Simulation summary

With r2SCAN+U, we obtain for monoclinic copper magnesium oxide (CuMg4O5) (space group C2/m, No. 12) a volume of 9.4 Å³/atom.